[transition-state theory on ωB97M-V//r2SCAN+rVV10] amorphous Al2O3 surface bearing 7.2 OH groups per nm², reaction O-[C4H12NSi]* + Ru(EtCp)2 → O-Ru(EtCp)* + [C4H12NSi]EtCp (Ru(EtCp)2 = bis(ethylcyclopentadienyl)ruthenium) at a full inhibitor layer of bis(dimethylamino)dimethylsilane (bound by SiMe2(NMe2)2 + H* → SiC4H12N* + C2H7N; 1.8 per nm²), less one molecule per cell,, 1.11 nm² supercell, gas pressure 10 Pa (remark: not checked against measurements; a higher saddle may lie on the way; from a constrained structure, not a true saddle; one patch of a glass that a learned potential made; the slab has a lower form; with estimated vibrations): log10 of the net rate per site in s⁻¹ at 150 °C, ignoring competing reactions = -44.3, log10 of the net rate per site in s⁻¹ at 250 °C, ignoring competing reactions = -34.8, log10 of the net rate per site in s⁻¹ at 350 °C, ignoring competing reactions = -28.7
[transition-state theory on HSE06-D3(BJ)//r2SCAN+rVV10] SiOCH, modeled as methylated amorphous SiO2 with 2.8 Si-CH3 and 1.4 OH per nm², reaction O-H* + SiHCl3 → O-SiHCl2* + HCl, 1.45 nm² supercell, gas pressure 10 Pa (remark: r2SCAN+rVV10 missed its lab check on sticking probabilities; a higher saddle may lie on the way; one patch of a glass that a learned potential made; the slab may have a lower form): log10 of the net rate per site in s⁻¹ at 150 °C, ignoring competing reactions = -5.0, log10 of the net rate per site in s⁻¹ at 250 °C, ignoring competing reactions = -4.2, log10 of the net rate per site in s⁻¹ at 350 °C, ignoring competing reactions = -3.6, log10 of the net rate per site in s⁻¹ at 450 °C, ignoring competing reactions = -3.2
[transition-state theory on r2SCAN+rVV10] clean tungsten (110) surface, reaction HfCp2Cl2 → Hf(C5H5)2Cl* + Cl* (HfCp2Cl2 = dichlorobis(cyclopentadienyl)hafnium) at a full inhibitor layer of bis(dimethylamino)dimethylsilane (bound by SiMe2(NMe2)2 → SiC4H12N* + C2H6N*; 1.3 per nm²), 1.48 nm² supercell, gas pressure 10 Pa (remark: not checked against measurements; a product has no bond to the surface, and might desorb; its electronic state is in doubt; the inhibitors move aside, over an unknown barrier; the product can fall back, so it assumes a further step that takes 1 s; with estimated vibrations): log10 of the net rate per site in s⁻¹ at 150 °C, ignoring competing reactions = -19.7, log10 of the net rate per site in s⁻¹ at 250 °C, ignoring competing reactions = -18.8, log10 of the net rate per site in s⁻¹ at 350 °C, ignoring competing reactions = -18.2
[transition-state theory on optB88-vdW//r2SCAN+rVV10] amorphous Si3N4 film surface with NH2 and NH site densities of 4.3 and 4.3 nm⁻², respectively, reaction N-H* + Ru(tmm)(CO)3 → N-Ru(CO)3(tmm·H)* (Ru(tmm)(CO)3 = tricarbonyl(trimethylenemethane)ruthenium) at a full inhibitor layer of butyltrihydroxysilane (bound by Si(nBu)(OH)3 + NH2* → SiC4H11O3* + NH3; 3.4 per nm²), less one molecule per cell,, 1.16 nm² supercell, gas pressure 10 Pa (remark: not checked against measurements; its edge-sharing tetrahedra may be unusually reactive; one patch of a glass that a learned potential made; the product can fall back, so it assumes a further step that takes 1 s; the reference layer relaxed to a lower form; the slab has a lower form; with estimated vibrations): log10 of the net rate per site in s⁻¹ at 150 °C, ignoring competing reactions = -19.7, log10 of the net rate per site in s⁻¹ at 250 °C, ignoring competing reactions = -18.5, log10 of the net rate per site in s⁻¹ at 350 °C, ignoring competing reactions = -17.7
[transition-state theory on ωB97M-V//r2SCAN+rVV10] amorphous HfO2 with 6.7 OH per nm², reaction C2H3O2* + H2 → AcOH + H* at a full inhibitor layer of acetic acid (bound by AcOH + OH* → C2H3O2* + H2O; 6.7 per nm²), 1.19 nm² cell, gas at 10 Pa (remark: r2SCAN+rVV10 missed its lab check on layers' densities and losses; an approximate top, which may be no true saddle; an unconfirmed saddle; one patch of a glass that a learned potential made; the loss may only thin the layer; with estimated vibrations): log10 of the net rate per site in s⁻¹ at 150 °C, ignoring competing reactions = -23.6, log10 of the net rate per site in s⁻¹ at 250 °C, ignoring competing reactions = -17.7, log10 of the net rate per site in s⁻¹ at 350 °C, ignoring competing reactions = -13.9, log10 of the net rate per site in s⁻¹ at 450 °C, ignoring competing reactions = -11.3
[transition-state theory on rev-vdW-DF2//r2SCAN+rVV10] clean ruthenium (0001) surface, reaction Ru(tmm)(CO)3 → Ru(tmm)(CO)2* + CO* (Ru(tmm)(CO)3 = tricarbonyl(trimethylenemethane)ruthenium) at a full inhibitor layer of N,N-dimethylaniline (bound by PhNMe2 → C8H10N* + ½ H2; 1.9 per nm²), 1.57 nm² supercell, gas pressure 10 Pa (remark: not checked against measurements; from a constrained structure, not a true saddle; the inhibitors move aside, over an unknown barrier; the top may be a constrained point on the way into the layer; with estimated vibrations): log10 of the net rate per site in s⁻¹ at 150 °C, ignoring competing reactions = -12.6, log10 of the net rate per site in s⁻¹ at 250 °C, ignoring competing reactions = -10.4, log10 of the net rate per site in s⁻¹ at 350 °C, ignoring competing reactions = -8.9